Q: What does SevenNet-l3i5 (machine-learned potential) give for TaSiC₂(11-20) surface [P6₃mc] (slab thickness = 4.8 Å)?
A: The surface energy σ is 1.75 J m-2.

Measurements on Ag (Fm-3m) find a mean surface energy of 1.14 J/m².
Q: What does PET-OMat-S (machine-learned potential) give for the (110) face of Ag (elemental silver) (slab thickness = 11.7 Å)?
A: The surface energy σ is 0.84 J m-2.

Task: estimate the GGA-PBEsol result for SnHfO₄(001) surface [P2₁/c] (slab thickness = 8.0 Å).
Answer: surface energy σ 1.52 J m-2

Q: What does GGA-PBE give for TaVC₂(110) surface [P4/mmm] (slab thickness = 4.4 Å)?
A: The surface energy σ is 1.56 J m-2.

Task: estimate the GGA-PBEsol result for the (11-20) surface of BeZrB [P-6m2] (6.8 Å film).
Answer: surface energy σ 3.14 J m-2

Measurements on the (001) surface of MgO (Fm-3m) find a surface energy of 1.2 J/m² ((001) face, extrapolated to 0 K, cleavage or contact angle).
Task: estimate the PBE+D2 result for the (001) face of MgO (magnesia) (slab thickness = 12.6 Å) (remark: doubtful: it includes the strain energy of another functional's geometry).
Answer: surface energy σ 1.29 J m-2

Q: What does PET-MAD-S 1.6 (machine-learned potential) give for ordered Ga₀.₅Al₀.₅Sb(11-20) surface [R3m] (slab thickness = 6.5 Å)?
A: The surface energy σ is 0.63 J m-2.

Task: estimate the MACE-MPA-0 (machine-learned potential) result for Ti₂N₂O(010) surface [Cmc2₁] (slab thickness = 12.0 Å).
Answer: surface energy σ 1.21 J m-2

Q: What does GGA-PBEsol give for C49-titanium disilicide(001) surface (slab thickness = 3.6 Å)?
A: The surface energy σ is 1.96 J m-2.

Q: What does AM05 give for Co₃Fe(001) surface [C2/c] (slab thickness = 6.1 Å) (remark: doubtful: it includes the strain energy of another functional's geometry)?
A: The surface energy σ is 2.77 J m-2.

Task: estimate the PET-MAD-S 1.6 (machine-learned potential) result for the (100) face of YNi₂B₂C (yttrium nickel borocarbide) [I4/mmm] (slab thickness = 3.5 Å).
Answer: surface energy σ 2.25 J m-2

Task: estimate the PET-MAD-S 1.6 (machine-learned potential) result for Ga₂NAs(11-20) surface [R3m] (slab thickness = 5.4 Å).
Answer: surface energy σ 0.46 J m-2